At the ωB97M-V//PBE0-D3(BJ) level, the gas-phase reaction Ir(CO)4 → Ir(CO)3 + CO (remark: not checked against measurements) shows a bond dissociation enthalpy at 298 K of 123.0 kJ/mol, a ΔGr at 298 K and 1 bar of 74 kJ/mol, a ΔGr at 500 K and 1 bar of 40 kJ/mol and a ΔGr at 700 K and 1 bar of 7 kJ/mol.

According to PBE0-D3(BJ), the gas-phase reaction RhCp(CO)(py) → RhCp(py) + CO (py: pyridine) (remark: not checked against measurements) has a bond dissociation enthalpy at 298 K of 145.6 kJ/mol and a reaction entropy at 298 K and 1 bar of 134 J/(mol K).

According to ωB97M(2)//PBE0-D3(BJ), the gas-phase reaction Fe(dmbd)(CO)3 → Fe(CO)3 + dmbd (dmbd: 2,3-dimethylbutadiene) (remark: not checked against measurements; far from the other functionals) has a bond dissociation enthalpy at 298 K of 416.4 kJ/mol.

At the r2SCAN-D4//PBE0-D3(BJ) level, the gas-phase reaction WOF4(SMe2) → WOF4 + Me2S (remark: this method missed its lab check) shows a bond dissociation enthalpy at 298 K of 77.7 kJ/mol.

At the PBE0-D3(BJ) level, the gas-phase reaction GaMe2(NHEt) → GaMe2 + NHEt (remark: not checked against measurements) shows a bond dissociation enthalpy at 298 K of 346.4 kJ/mol and a reaction entropy at 298 K and 1 bar of 174 J/(mol K).

At the PBE0-D3(BJ) level, the gas-phase reaction Hf(NMe2)3(SMe) → Hf(NMe2)3 + SMe (remark: not checked against measurements) shows a bond dissociation enthalpy at 298 K of 382.6 kJ/mol and a reaction entropy at 298 K and 1 bar of 161 J/(mol K).

At the ωB97M(2)//PBE0-D3(BJ) level, the gas-phase reaction GeMe3(vinyl) → GeMe3 + vinyl (remark: not checked against measurements) shows a bond dissociation enthalpy at 298 K of 377.1 kJ/mol.

According to PBE0-D3(BJ), the gas-phase reaction Zr(NH2)(NMe2)3 → Zr(NMe2)3 + NH2 (remark: not checked against measurements) has a bond dissociation enthalpy at 298 K of 403.0 kJ/mol and a reaction entropy at 298 K and 1 bar of 139 J/(mol K).